First-principles data

Task: estimate the r²SCAN result for the Rh-Hf-Al compound Rh2HfAl in I4/mmm.
Answer: mean atomic volume 15.3 A^3/atom

Task: estimate the r²SCAN result for C54 titanium disilicide.
Answer: r2SCAN logarithmically averaged phonon energy ħω_log 30.9 meV and λ⟨ω²⟩ (r2SCAN) 350 meV²

Q: What does r²SCAN give for the (211) surface plane of Th-Cu-Sn compound Th2Cu2Sn in P4/mbm?
A: The work function Φ is 3.46 eV.

Task: estimate the r²SCAN result for OsZn8Ge7As12P4 in P1.
Answer: heat of formation -0.19 eV per atom